Calculated properties

barium ruthenium trioxide (BaRuO3) (P6_3mc) was studied in r2SCAN+SOC (remark: doubtful: the cell's symmetry or starting geometry may have kept it from a lower structure), where its density of states N(E) averaged over approximately EF ± 0.4 eV equals 0.576 states/eV per atom.
Within r2SCAN, Au3PdMn2 (Cmmm) is found to have a density of states N(E) averaged over approximately EF ± 0.4 eV of 0.372 states/eV per atom and a largest atomic spin magnetic moment of 4.379 μ_B.
The neutral lanthanum self-interstitial in lanthanum titanium trioxide (LaTiO3) (P-1) (30-atom cell) was studied in HISS+SOC, where its density of states N(E) averaged over approximately EF ± 0.4 eV equals 0.141 states/eV per atom.
Within HSE06, NbTaHfC3 (P3m1) is found to have a density of states N(E) averaged over approximately EF ± 0.4 eV of 0.327 states/eV per atom.
Ca6Sb5P (P31m) was studied in HSE06, where its density of states N(E) averaged over approximately EF ± 0.4 eV equals 0.093 states/eV per atom.
Within r2SCAN, Cl substituting for O in La3GaO (Pm-3m) (1 in 8) is found to have a density of states N(E) averaged over approximately EF ± 0.4 eV of 0.688 states/eV per atom.
Within LDA, Mo3TiTe8 (Pmm2) is found to have a density of states N(E) averaged over approximately EF ± 0.4 eV of 0.457 states/eV per atom.
An aluminum-on-tin substitution in BiSnAu (P3m1) (1 in 9) was studied in HSE06, where its density of states N(E) averaged over approximately EF ± 0.4 eV equals 0.414 states/eV per atom.
Within HSE03, neutral palladium on the aluminum site in AlPdPt2 (P4/mbm) (32-atom cell) is found to have a density of states N(E) averaged over approximately EF ± 0.4 eV of 0.568 states/eV per atom.
BiPt16Sb (C2/m) was studied in WC, where its density of states N(E) averaged over approximately EF ± 0.4 eV equals 1.000 states/eV per atom.
Neutral hydrogen in an interstitial position in Mo2W5Nb (C2/m) (24-atom cell) was studied in HSE12s, where its density of states N(E) averaged over approximately EF ± 0.4 eV equals 0.352 states/eV per atom.
Co3FeMn2Sc2C2 (Fmmm) was studied in PBEsol, where its density of states N(E) averaged over approximately EF ± 0.4 eV equals 0.822 states/eV per atom, its spin polarisation in the vicinity of the Fermi level equals -39.13 %, its largest atomic spin magnetic moment equals 1.413 μ_B, its orbital part of the moment on the most strongly magnetic element equals 0.033 μ_B, its alloy formation enthalpy from the P4/mmm parent compounds ScMnCo2C and ScMnFe2C equals -3.110 meV atom⁻¹ and its Hill shear modulus equals 103.4 GPa.
A scandium-on-tantalum substitution in Al3RhTa2 (P6_3/mmc) (1 in 12) was studied in HSEsol, where its density of states N(E) averaged over approximately EF ± 0.4 eV equals 0.443 states/eV per atom.
A boron-on-nitrogen substitution (next to 6 V) in VNbN2 (P-6m2) (1 in 24) was studied in r2SCAN, where its density of states N(E) averaged over approximately EF ± 0.4 eV equals 0.357 states/eV per atom.
CuNi4Co3 (P4mm) was studied in AM05, where its density of states N(E) averaged over approximately EF ± 0.4 eV equals 1.223 states/eV per atom, its spin polarisation in the vicinity of the Fermi level equals -61.39 % and its largest atomic spin magnetic moment equals 1.681 μ_B.
Co13Pd (Cm) was studied in HSE06 (remark: doubtful: the run may have ended in a false, metastable or unconverged electronic or spin state), where its density of states N(E) averaged over approximately EF ± 0.4 eV equals 0.318 states/eV per atom, its spin polarisation in the vicinity of the Fermi level equals -43.42 % and its largest atomic spin magnetic moment equals 2.152 μ_B.
Within PBEsol, a silver-on-gold substitution in Au4Y (C2/m) (1 in 24) is found to have a density of states N(E) averaged over approximately EF ± 0.4 eV of 0.275 states/eV per atom.
Within LDA, In3Au2PtSc3 (P31m) is found to have a density of states N(E) averaged over approximately EF ± 0.4 eV of 0.496 states/eV per atom.
A zinc-on-platinum substitution in Ag3Pt (Pm-3m) (1 in 8) was studied in PBEsol, where its density of states N(E) averaged over approximately EF ± 0.4 eV equals 0.279 states/eV per atom.
A phosphorus-on-carbon substitution (site 2 of 4) in NbTa3Ti4C8 (C2/m) (12.5% P) was studied in AM05, where its density of states N(E) averaged over approximately EF ± 0.4 eV equals 0.360 states/eV per atom.
Pb substituting for Sn in HfCuSn (I4/mmm) (1 in 10) was studied in r2SCAN, where its density of states N(E) averaged over approximately EF ± 0.4 eV equals 0.349 states/eV per atom.
A nitrogen-on-oxygen substitution in MoLuRa2O6 (I4/mmm) (1 in 18) was studied in r2SCAN, where its density of states N(E) averaged over approximately EF ± 0.4 eV equals 0.344 states/eV per atom.
Within PBEsol, Sn12AuPd6 (R-3) (remark: doubtful) is found to have a density of states N(E) averaged over approximately EF ± 0.4 eV of 0.475 states/eV per atom.
An antimony-on-palladium substitution (site 2 of 2) in AlPd2 (Pnma) (1 in 16) was studied in HSE06, where its density of states N(E) averaged over approximately EF ± 0.4 eV equals 0.193 states/eV per atom.